crystal & system & method & remark & relative energy (wurtzite film = 0) [meV per formula unit] \\
\hline
layered hexagonal GaN doped with 33.3 cat% Lu, held flat & Ga₃₂Lu₁₆N₄₈ SQS supercell, one configuration, coherent with wurtzite (0001) at +1% biaxial strain & DFT-LDA & not checked against measurements & 286.5 \\